First-principles data

According to r²SCAN, HfZr5Si4 in P4/m has a R at λ = 450 nm of 43 %, a R at λ = 550 nm of 48 %, a R at λ = 633 nm of 51 % and a R at λ = 650 nm of 51 %. According to r²SCAN, La3Ni2As2N3 in I4/mmm has a R at λ = 450 nm of 32 %, a R at λ = 550 nm of 31 %, a R at λ = 633 nm of 31 % and a R at λ = 650 nm of 30 %. At the r²SCAN level, AgIn5O8 in F-43m shows a R at λ = 450 nm of 15 %, a R at λ = 550 nm of 13 %, a R at λ = 633 nm of 12 % and a R at λ = 650 nm of 12 %. According to r²SCAN, Ca2IrPd3Sn4 in P-4m2 has a R at λ = 450 nm of 47 %, a R at λ = 550 nm of 61 %, a R at λ = 633 nm of 67 % and a R at λ = 650 nm of 67 %. According to r²SCAN, Mg2MoRu in P4mm has a R at λ = 450 nm of 58 %, a R at λ = 550 nm of 56 %, a R at λ = 633 nm of 51 % and a R at λ = 650 nm of 50 %. At the r²SCAN+rVV10 level, Li3Sr2HgSb4 in P-4m2 shows a R at λ = 450 nm of 44 %, a R at λ = 550 nm of 34 %, a R at λ = 633 nm of 32 % and a R at λ = 650 nm of 33 %. At the r²SCAN level, La2Ni4InAl in P-3m1 shows a R at λ = 450 nm of 46 %, a R at λ = 550 nm of 53 %, a R at λ = 633 nm of 58 % and a R at λ = 650 nm of 57 %. At the r²SCAN level, PdIn6 in P4/mmm shows a R at λ = 450 nm of 86 %, a R at λ = 550 nm of 86 %, a R at λ = 633 nm of 86 % and a R at λ = 650 nm of 87 %. According to r²SCAN, Ir2NiGe in Fmmm has a R at λ = 450 nm of 55 %, a R at λ = 550 nm of 56 %, a R at λ = 633 nm of 60 % and a R at λ = 650 nm of 62 %. According to r²SCAN, NiAl2Si in Pnma has a R at λ = 450 nm of 58 %, a R at λ = 550 nm of 62 %, a R at λ = 633 nm of 62 % and a R at λ = 650 nm of 62 %. At the r²SCAN level, Ta4W3Pt in Pmmm shows a R at λ = 450 nm of 53 %, a R at λ = 550 nm of 62 %, a R at λ = 633 nm of 65 % and a R at λ = 650 nm of 65 %. According to r²SCAN, PdGa3 in Pnma has a R at λ = 450 nm of 65 %, a R at λ = 550 nm of 69 %, a R at λ = 633 nm of 68 % and a R at λ = 650 nm of 68 %. According to r²SCAN, Li3PrSb2 in P-3m1 has a R at λ = 450 nm of 40 %, a R at λ = 550 nm of 38 %, a R at λ = 633 nm of 41 % and a R at λ = 650 nm of 42 %. According to r²SCAN, Ba2PdGa4Ge3 in P-4m2 has a R at λ = 450 nm of 56 %, a R at λ = 550 nm of 54 %, a R at λ = 633 nm of 55 % and a R at λ = 650 nm of 54 %. According to r²SCAN, SrP2 in P21/m has a R at λ = 450 nm of 28 %, a R at λ = 550 nm of 25 %, a R at λ = 633 nm of 27 % and a R at λ = 650 nm of 28 %. At the r²SCAN+rVV10 level, TaS3 in C2/m shows a R at λ = 450 nm of 34 %, a R at λ = 550 nm of 30 %, a R at λ = 633 nm of 28 % and a R at λ = 650 nm of 27 %. At the r²SCAN+rVV10 level, AgCuPSe4 in I-4 shows a R at λ = 450 nm of 21 %, a R at λ = 550 nm of 27 %, a R at λ = 633 nm of 20 % and a R at λ = 650 nm of 20 %. At the r²SCAN level, AuGeS in Pmn21 shows a R at λ = 450 nm of 47 %, a R at λ = 550 nm of 43 %, a R at λ = 633 nm of 44 % and a R at λ = 650 nm of 44 %. At the r²SCAN level, MgZrPdCu in F-43m shows a R at λ = 450 nm of 42 %, a R at λ = 550 nm of 43 %, a R at λ = 633 nm of 46 % and a R at λ = 650 nm of 46 %. According to r²SCAN, Ti3Ni12Si in P4/mmm has a R at λ = 450 nm of 66 %, a R at λ = 550 nm of 62 %, a R at λ = 633 nm of 67 % and a R at λ = 650 nm of 67 %. At the r²SCAN level, K4Au7Ge2 in R-3m shows a R at λ = 450 nm of 47 %, a R at λ = 550 nm of 43 %, a R at λ = 633 nm of 46 % and a R at λ = 650 nm of 48 %. At the r²SCAN level, Ni8AlGe2 in Immm shows a R at λ = 450 nm of 48 %, a R at λ = 550 nm of 61 %, a R at λ = 633 nm of 66 % and a R at λ = 650 nm of 67 %. According to r²SCAN, Rh8Pt3 in C2/m has a R at λ = 450 nm of 77 %, a R at λ = 550 nm of 81 %, a R at λ = 633 nm of 82 % and a R at λ = 650 nm of 82 %. According to r²SCAN, Mg6Cu16Si7 in Fm-3m has a R at λ = 450 nm of 55 %, a R at λ = 550 nm of 62 %, a R at λ = 633 nm of 57 % and a R at λ = 650 nm of 55 %.